First-principles data

Crystal & Symmetry & System & Functional & Average transverse strain [%] \\
\hline
silicon ditelluride & No. 122 & -1.6% uniaxial strain along [001] & r²SCAN & 0.772 \\
AlPtTi & No. 194 & +1.2% uniaxial strain along [11-20] & r²SCAN & -0.383 \\